Computed values

## Hf5C3P2 in R-3m
HSE results
D(E) averaged from about 0.2 eV below to about 0.2 eV above E_F: 0.237 states/eV per atom

## CuSi in F4̄3m
HSE results
remark: doubtful: it includes the strain energy of another functional's geometry
E_form: 0.83 eV/atom

## Mg4CdHgSe6 in P1
evGW0@r2SCAN results
computed direct band gap: 2.995 eV

## layered hexagonal MoMgN₂, +3% (0001) biaxial strain
LDA results
remark: doubtful: the gap is so narrow that the bands may be inverted
average electron effective mass: 0.55 m0

## Mn3Fe3PdNi in Cmcm
GGA-PBEsol results
lattice parameter a: 8.038 Å
b lattice parameter: 8.086 Å
c lattice constant: 5.834 Å
ρ_calc: 8.714 g/cm3
mean nearest-neighbor separation: 2.457 Å
d_min(Ni–first shell): 2.425 Å

## Ni₂MnAs in P4/mmm, -2.4% (001) biaxial strain
GGA-PBEsol results
lattice parameter a: 3.485 Å
c lattice constant: 3.720 Å
ρ_calc: 9.086 g/cm3
mean nearest-neighbor separation: 2.464 Å
d_min(Ni–first shell): 2.464 Å
longest center-to-vertex distance in the Ni coordination polyhedron: 2.549 Å

## ordered Mo₁.₅W₁.₅Sn in R3̄
r²SCAN results
volume: 16.6 Å3/atom

## Ag3Sn in P63/mmc, +1.6% biaxial strain in the (10-10) plane
r²SCAN results
remark: doubtful
D(E) averaged from about 0.2 eV below to about 0.2 eV above E_F: 0.266 states/eV per atom